Calculated properties

When the (010) Ta2Au surface (Fmmm, orthorhombic) (film 10.6 angstroms in thickness) is calculated with HSE06 hybrid DFT, the calculated band gap is 0.00 eV.
When Si4C3Sn (Cm) is calculated with HSE06 hybrid DFT, the calculated band gap is 0.00 eV.
We ran r2SCAN meta-GGA on a neutral tin-on-germanium antisite defect (next to 1 Si and 3 Sn) in SnSi2Ge3 (P2_1, monoclinic) (24-atom cell, chemical potentials of the pure elements) and found that its defect formation energy is 0.62 eV.
When a neutral S interstitial in RbAlS2 (C2) (32-atom cell, from the pure elements) is calculated with MS-B86bl (remark: doubtful: it includes the strain energy of another functional's geometry), the defect formation energy is 0.26 eV.
We ran r2SCAN meta-GGA on a neutral lanthanum-on-yttrium antisite defect in LaYAsSb (R3m, rhombohedral) (28-atom cell, chemical potentials of the pure elements) and found that its defect formation energy is -0.03 eV.
We ran r²SCAN+rVV10 on the (110) surface of TiTe (Pnma) (9.7 Å film) and found that its density of states within about 0.2 eV of the Fermi energy is 0.842 states/eV per atom.
When a neutral molybdenum-site vacancy (site 1 of 2) in Ta5Mo3 (P4/mmm, tetragonal) (molybdenum-rich, 32 atoms/cell) is calculated with DFT (PBEsol), the defect formation energy is 3.10 eV.
When Cr4SnS8 (F-43m, cubic) is calculated with DFT (PBEsol), the incompressibility is 62 GPa.